1. cubic Mn2TaGe (space group Fm-3m, no. 225), (110)-oriented surface, 4.2 Å thick film: DFT (r2SCAN) mean distance to the closest neighbouring atom 2.576 Å, extent of the slab's atomic coordinates along the surface normal 2.381 Å, shortest interatomic distance d_min 2.564 Å
2. trigonal BiInAg2Sn (space group P3m1, no. 156): DFT-PBEsol ΔE_f 0.03 eV atom⁻¹